DFT results

Within r²SCAN, the (0001) surface plane of YNiAl₄Ge₂ (yttrium nickel aluminum germanide) (R3̄m) (outermost layer a half-occupied layer of Y, subsurface Ge) is found to have a surface energy of 1.59 J/m². Within r²SCAN, the (211) surface plane of ferrite (Fe) (outermost layer Fe, subsurface Fe) is found to have a surface energy of 2.58 J/m². When Fe (δ, Im-3m) is measured, the mean surface energy is 2.22 J/m² (high temperature, printed temperature unit doubtful). Within r²SCAN, the (101) surface plane of MnU₂N₃ (manganese uranium nitride) (Immm) (outermost layer U, subsurface N) is found to have a surface energy of 1.80 J/m². Within r²SCAN, the (201̄) surface plane of AsP₃Sn₂Zn₂ (C2) (outermost layer a half-occupied layer of As, subsurface Sn) is found to have a surface energy of 0.94 J/m². Within r2SCAN+U+rVV10, the (011) surface of MnSeO4·5H2O (P-1) (ending in O (out of OH) over half a plane of H, H (out of OH) and H) is found to have a surface energy of 0.32 J/m². The (011) surface plane of Li₂CuO₂ (lithium copper oxide) (Immm) (outermost layer Li, subsurface O) was studied in r²SCAN, where its surface energy equals 0.63 J/m². Within r²SCAN, the (100) surface plane of Ruddlesden–Popper Ba₃O₇Sn₂ (outermost layer Ba3O7Sn2, subsurface Ba3O7Sn2) is found to have a surface energy of 1.07 J/m². The (010) surface plane of YMg₂Co intermetallic (P1̄) (outermost layer Y, subsurface MgCo) was studied in r²SCAN, where its surface energy equals 1.01 J/m². Within r²SCAN, the (11-1) surface of FeHC5O4 (C2/m) (ending in O over FeHC) is found to have a surface energy of 0.40 J/m². The (110) surface of BaLa2PdO5 (P4/mbm) (ending in half a plane of Ba2O2 over La) was studied in r²SCAN, where its surface energy equals 1.27 J/m². The (100) surface plane of Al₂Se₄Te (I4/m) (outermost layer 2 Se, subsurface Al₂Te) was studied in r2SCAN+rVV10, where its surface energy equals 0.36 J/m². Within r²SCAN, the (001) surface of UAsP (P4/nmm) (ending in P over U) is found to have a surface energy of 0.85 J/m².